First-principles data

r²SCAN+SOC gives Ge substituting for Ga (site 2 of 3) in InGa6P7 (P1) (1 in 12) (remark: doubtful) a substitution energy E_sub of 1.99 eV.